Simulation summary

compound & theory & remark & result \\
\hline
Pnma Ru4Si3(010) on Fm-3m Cu(100), fit 4 & r²SCAN+rVV10 & - & work of separation per unit area 3.64 J/m2; shortest distance across the interface 2.41 Å; work function difference (film minus the substrate) 0.236 eV \\
I4/mmm Mn₂Au(110)/R3̄m Sb(011̄5) interface & r²SCAN+rVV10 & - & work of separation per unit area 1.11 J/m2; shortest distance across the interface 2.63 Å; work function difference (film minus the substrate) 0.371 eV \\
P6₃/mmc Zr(101̄1)/P6₃/mmc MoTe₂(0001) interface & r²SCAN+rVV10 & this method failed a lab check: work of separation & work of separation per unit area 1.59 J/m2 \\
Immm V₃B₄(001)/Cmcm VB(010) interface & r²SCAN+rVV10 & - & work of separation per unit area 8.55 J/m2; shortest distance across the interface 2.31 Å; work function difference (film minus the substrate) 0.127 eV \\
Fm3̄m HoN(100)/P4/nmm LaOF(100) interface & r²SCAN+rVV10 & - & work of separation per unit area 0.925 J/m2; shortest distance across the interface 2.27 Å; interface dipole potential step ΔV 1.03 eV \\
F-43m GaN(110) on P21/c Pb2O3(100) & r²SCAN+rVV10 & - & work of separation per unit area 1.15 J/m2; shortest distance across the interface 1.94 Å; interface dipole potential step ΔV 0.882 eV \\
P4₂/mnm MgF₂(101)/I4/mmm Li₂CN₂(101) interface & r²SCAN+rVV10 & - & work of separation per unit area 0.765 J/m2; shortest distance across the interface 1.82 Å; interface dipole potential step ΔV 0.705 eV \\
R3̄m RbLuS₂(0001)/I4̄2d CuGaSe₂(101) interface & r²SCAN+rVV10 & - & work of separation per unit area 0.276 J/m2; shortest distance across the interface 3.38 Å; interface dipole potential step ΔV -2.59 eV \\
P63/mmc Mg(10-11) on P63mc KSnAs(10-10) & r²SCAN+rVV10 & this method failed a lab check: work of separation & work of separation per unit area 0.723 J/m2 \\
F4̄3m CdS(110)/Cc Cu₂SiS₃(010) interface & r²SCAN+rVV10 & - & work of separation per unit area 0.494 J/m2; shortest distance across the interface 2.22 Å; interface dipole potential step ΔV -0.481 eV \\
Amm2 La₄O₄Se₃(110)/F4̄3m AlP(110) interface & r²SCAN+rVV10 & - & work of separation per unit area 1.43 J/m2; shortest distance across the interface 1.74 Å; interface dipole potential step ΔV -0.619 eV \\
Pm3̄m TiTc(110)/I4/mcm Hf₂Ge(211) interface & r²SCAN+rVV10 & - & work of separation per unit area 4.44 J/m2; shortest distance across the interface 2.44 Å; work function difference (film minus the substrate) 0.226 eV \\
Im3̄m Ta(110)/Fm3̄m RbF(100) interface, lattice match 2 & r²SCAN+rVV10 & this method failed a lab check: work of separation & work of separation per unit area 0.424 J/m2 \\
P-4m2 HgCdTe2(100) [zincblende (110)] on P-4m2 CdZnTe2(100) [zincblende (110)], fit 3 & r²SCAN+rVV10 & - & work of separation per unit area 0.778 J/m2; shortest distance across the interface 2.63 Å; interface dipole potential step ΔV -0.226 eV \\
Fd3̄m YIr₂(111)/Pm3̄m TbHg(111) interface & r²SCAN+rVV10 & - & work of separation per unit area 4.35 J/m2; shortest distance across the interface 2.80 Å; work function difference (film minus the substrate) 0.789 eV \\
R3̄m Sr₃P₂O₈(011̄5)/I4̄2d CuInS₂(103) interface & r²SCAN+rVV10 & - & work of separation per unit area 1.11 J/m2; shortest distance across the interface 2.20 Å; interface dipole potential step ΔV -1.54 eV \\
Pm3̄m TmIn₃(100)/R3̄c Ni₃C(101̄4) interface & r²SCAN+rVV10 & - & work of separation per unit area 3.44 J/m2; shortest distance across the interface 2.44 Å; work function difference (film minus the substrate) -0.755 eV \\
I4mm Pb2ZrTiO6(110) [perovskite (100)] on P-421m BaTe3(001) & r²SCAN+rVV10 & - & work of separation per unit area 0.302 J/m2; shortest distance across the interface 3.19 Å; interface dipole potential step ΔV 0.529 eV \\
I4/mcm V₅Si₃(110)/Pm3̄m ZrRh₃(110) interface & r²SCAN+rVV10 & - & work of separation per unit area 5.17 J/m2; shortest distance across the interface 2.24 Å; work function difference (film minus the substrate) 0.380 eV \\
P4/mmm TiAl(101)/P3̄m1 SrMg₂As₂(0001) interface, lattice match 3 & r²SCAN+rVV10 & this method failed a lab check: work of separation & work of separation per unit area 1.25 J/m2 \\
P213 RuSi(100) on Fm-3m HgF2(111) & r²SCAN+rVV10 & - & work of separation per unit area 1.98 J/m2; shortest distance across the interface 1.66 Å; interface dipole potential step ΔV -1.44 eV \\
I-42d AgGaS2(101) on F-43m GaSb(110) & r²SCAN+rVV10 & - & work of separation per unit area 0.716 J/m2; shortest distance across the interface 2.36 Å; interface dipole potential step ΔV 0.328 eV \\
I4̄2d AgGaS₂(110)/P3̄m1 ZrSe₂(0001) interface & r²SCAN+rVV10 & - & work of separation per unit area 0.224 J/m2; shortest distance across the interface 3.21 Å; interface dipole potential step ΔV 0.0393 eV \\
P6/mmm LaZn₅(0001)/Pnma GeSe(100) interface & r²SCAN+rVV10 & this method failed a lab check: work of separation & work of separation per unit area 1.08 J/m2 \\